DFT results

| formula | space group | method | result |
|---|---|---|---|
| Ti₄Ta₂NbMo₂ | P1̄ | r²SCAN | electron occupation of the 3d subshell per titanium atom 2.8; occupied Ti 3d band center relative to the Fermi level -1.33 eV; electron occupation of the 5d subshell per tantalum atom 4.0; occupied Ta 5d band center relative to the Fermi level -1.88 eV; electron occupation of the 4d subshell per niobium atom 4.4; occupied Nb 4d band center relative to the Fermi level -1.63 eV |
| CaCrP2O7 | P-1 | r2SCAN+U | electron occupation of the 3d subshell per chromium atom 4.4; occupied Cr 3d band center relative to the valence band maximum -1.49 eV; electron occupation of the 3p subshell per phosphorus atom 1.0; occupied P 3p band center relative to the valence band maximum -7.42 eV; electron occupation of the 2p subshell per oxygen atom 4.9; occupied O 2p band center relative to the valence band maximum -5.29 eV |
| SrAu₁₀Sn | Pmmm | r²SCAN | electron occupation of the 5d subshell per gold atom 9.8; occupied Au 5d band center relative to the Fermi level -4.43 eV; electron occupation of the 5s subshell per tin atom 1.9; occupied Sn 5s band center relative to the Fermi level -6.61 eV; electron occupation of the 5p subshell per tin atom 2.5; occupied Sn 5p band center relative to the Fermi level -2.97 eV |
| Fr₃Y(AsO₄)₂ | P3̄m1 | r²SCAN | electron occupation of the 4d subshell per yttrium atom 1.2; occupied Y 4d band center relative to the valence band maximum -2.87 eV; electron occupation of the 4s subshell per arsenic atom 0.5; occupied As 4s band center relative to the valence band maximum -7.76 eV; electron occupation of the 4p subshell per arsenic atom 1.2; occupied As 4p band center relative to the valence band maximum -4.17 eV |